| formula | space group | system | theory | remark | result |
|---|---|---|---|---|---|
| low quartz (SiO2) | - | vacancy-fluorine pair (V_{O}–F_{O}), charge 0, spin 1/2, about C1 symmetry, nucleus: O with 2 Si at 1.61 to 1.62 Å, 3.41 Å from the atom with the most spin | DFT-HSE06 | - | net p spin on the atom (in its PAW sphere) 0.010 electrons |
| gas-phase dissociative ionization e⁻ + GaMe(NH2)2 → GaMe(NH2)⁺ + NH2 + 2 e⁻ | - | - | CCSD(T)//ωB97X-D3(BJ) | not checked against measurements | thermochemical threshold energy at 0 K 10.26 eV |
| beta-Ga2O3 | C2/m | hydrogen-carbon pair (H_{i}–C_{O}), charge 0, spin 1/2, on the O site with 3 Ga at a mean 1.91 Å, about Cs symmetry, nucleus: Ga with 4 O at 1.83 to 1.87 Å, 3.51 Å from the atom with the most spin, mean of 2 alike | PBEsol on HSE06 geometries | this charge is never the stable one; the sign means little, as η is near 1 | quadrupole coupling eQVzz/h of ⁶⁹Ga 13.3 MHz |
| a regular Zn-O bond near the interface of amorphous HfO2 on amorphous InGa3Zn2O8 | - | 0.3 Å into the amorphous HfO2 from interface 1, total charge 0, reaction: Zn-O + H2O → Zn-OH + H-O | r²SCAN + transition-state theory with a kT/h prefactor | one path at one site in one model; not checked against measurements | log10 of the zero-point-corrected forward rate per second (at 125 °C) -0.8; log10 of the zero-point-corrected forward rate per second (at 400 °C) 5.0; log10 of the zero-point-corrected reverse rate per second (at 125 °C) 3.5; log10 of the zero-point-corrected reverse rate per second (at 400 °C) 7.6 |
| amorphous Al2O3 on amorphous SiO2 | - | Si atom (bonded to 3 O at 1.64 to 1.73 Å and 1 Al at 2.43 Å; 3.1 Å from the defect's centre; 0.4 Å into the amorphous Al2O3 from the interface) at an O vacancy with added H (charge -1; 1.2 Å into the amorphous Al2O3 from the interface) in a stack | HSE06 ΔSCF | atoms' shifts narrowly missed their lab check; one small model of the interface; atoms move off their sites; the frozen core made Si's shifts 12% too large in test molecules | core-level Si 2p binding-energy shift (relative to the same atom without the defect) -1.78 eV |
| a-Si3N4 with an areal density of 4.3 per nm² for NH2 and 4.3 per nm² for NH | - | reaction N-H* + BCl3 → N-BCl2* + HCl, 10 Pa gas pressure, 1.16 nm² cell | transition-state theory on optB88-vdW//r²SCAN+rVV10 | not checked against measurements; its edge-sharing tetrahedra may be unusually reactive; one patch of a glass that a learned potential made; the adsorbed by-product has given its proton to another atom; the slab has a lower form | Arrhenius activation energy of desorption of the gaseous product (250 °C) 0.72 eV; log10 of the rate constant of desorption of the gaseous product in s⁻¹ (250 °C) 9.3 |
| adsorbed O atom on Cl-precovered Rh(111), Cl precoverage 6.0 × 10¹⁴ cm⁻² | - | slab area 1.01 × 10⁻¹⁴ cm² per cell | rev-vdW-DF2 | - | net Bader charge on the adsorbate -0.72 e; work function change on adsorption 0.23 eV; highest harmonic wavenumber of the adsorbate 498 cm-1 |
| In-Ga-Zn oxide (amorphous, 5:1:3 metal atomic ratio) | - | O atom (bonded to 3 In and 1 Zn; 3.53 Å from the defect) at an O vacancy (charge +2; the missing O was bonded to 2 In and 1 Zn; nearest metals Zn at 2.2 Å, In at 2.3 Å, In at 2.7 Å, Zn at 3.2 Å and In at 3.3 Å) | HSE06 on r²SCAN geometries | such values missed their lab check; a learned potential made the glass | quadrupole coupling C_Q of ¹⁷O -1.36 MHz |